Computed values

Pd6Ge2Si in P-62m, P-62m chemical order, 42% hetero-pairs by DFT-LDA (remark: doubtful: it includes the strain energy of another functional's geometry) -> relative energy vs. the P-62m ordering with 50% heteroatomic pairs 29.42 meV/atom